MoOCl4 adsorbed on Mo(321) precovered with 10.8 NH per nm², 1.11 nm² cell / rev-vdW-DF2 (remark: this method missed its lab check on clean surfaces; the layer rearranges into a higher form than its reference, and a lower one may exist; a pose with a barely broken bond is lower; an adsorbed state may be short-lived; it may split as it lands) / adsorption energy penalty vs. the clean surface (positive = weaker binding) 2.98 eV